Calculated properties

CO (No. 225) by RPA@r2SCAN (remark: doubtful: it includes the strain energy of another functional's geometry) => formation energy 2.38 eV per atom
B<sub>6</sub>NP<sub>4</sub>As (No. 156) by TASK => computed smallest direct gap 0.539 eV
Al<sub>2</sub>TaTi<sub>3</sub>C<sub>2</sub> (No. 156), (10-10) plane strained biaxially by +1.5% by r²SCAN => lattice constant c 14.01 Å, density 5.853 g/cm³, mean distance to the nearest neighbour 2.314 Å, shortest distance from Ti to its first shell of neighbours 2.099 Å, longest distance from Ti to its first shell of neighbours 2.130 Å, strain normal to the (10-10) plane -0.637 %
CuAu<sub>7</sub> (No. 65) by GGA-PBEsol => bulk modulus 171 GPa
PdPt<sub>9</sub>Mg<sub>2</sub> (No. 123) by r²SCAN => density of states within about 0.4 eV of the Fermi level 0.818 states/eV per atom, shear modulus (Hill average) 82.51 GPa, Young's modulus (Hill average) 220.2 GPa, elastic constant C11 297.1 GPa, elastic constant C12 184.3 GPa, elastic constant C13 182.0 GPa
NbSiC<sub>2</sub> (No. 160) by GGA-PBEsol => computed band gap 0.00 eV
Ga<sub>2</sub>In<sub>3</sub>As<sub>3</sub>Sb<sub>2</sub> (No. 119) by PET-MAD-S 1.6 (machine-learned potential) => shear modulus (Hill average) 27.10 GPa, Young's modulus (Hill average) 69.33 GPa, elastic constant C11 92.64 GPa, elastic constant C12 22.97 GPa, elastic constant C13 40.52 GPa, elastic constant C33 77.76 GPa
Bi<sub>4</sub>Ag<sub>2</sub>Ba<sub>3</sub> (No. 12) by r²SCAN => volume 35.9 Å³ per atom